r2SCAN+rVV10, from the Fermi surface predicts that In₅F₁₂ (Im3̄, cubic) has an average plasma frequency of 2.11 eV.

a model fitted to full electron-phonon transport (PBEsol, on bands fitted to HSE06's) predicts that chalcopyrite BeCN2 (I-42d) (carriers: holes) has an optimised power factor S²σ for hole doping (directional mean, model calibrated on full matrix elements) of 66 μW/(cm K²).

Boltzmann equation in r2SCAN+rVV10 predicts that Si₂Te₃ (C2/c, monoclinic) (remark: relaxed again to an a axis 8% shorter than its try's) has a proportion of κL due to wave-like phonon tunnelling at 300 K (Boltzmann equation, r2SCAN) of 1.63 %, a max/min LTC anisotropy at 300 K (DFT-r2SCAN + BTE) of 9.92, a smallest principal value of the lattice thermal conductivity tensor at 300 K from the Boltzmann transport equation with r²SCAN of 0.65 W/m-K, a mean relative spectral width of the phonon modes at 300 K from Boltzmann transport theory at the r²SCAN level of 0.94 % and an average κL at 300 K (BTE, r2SCAN) of 2.62 W/m-K.

r2SCAN meta-GGA predicts that NaCd₂InS₄ (I4̄2m, tetragonal) has a modulus of elasticity in shear of 13 GPa and a Young's modulus of 37 GPa.